Simulation summary

formula  symmetry  system  theory  remark  result
CdGeSe2  R3m  atomically thin sheet, 4 layers  rev-vdW-DF2  -  nearest-neighbor distance averaged over all atoms 2.606 Å; height difference Δz between the highest and lowest atoms 28.28 Å; average interlayer spacing 7.783 Å
TaWS2Se2  P-6m2  neutral missing tungsten atom (V_W), 24-atom cell, from the pure elements  vdW-DF-C09  doubtful: it includes the strain energy of another functional's geometry  ΔE_f 6.07 eV
SrZnNF  P4/nmm  (100) surface plane, 5.5 Å film  HSE06@PBE  -  ionization potential (IP) 4.32 eV
Mg2Zn  C2/c  (001) surface plane, 5.0 Å film  DFT-LDA  -  vacuum work function 3.94 eV